Computed values

Within r2SCAN+rVV10, CO adsorbed on amorphous Ta2O5 with 4.7 OH per nm² (coverage 0.79 per nm², intact) (remark: one small patch, and a learned potential made the glass; the surface is metastable, as it has a lower form) is found to have a shortest C-Ta bond length between adsorbate and surface of 2.56 Å and a largest Δr(C–O) upon adsorption of -0.003 Å.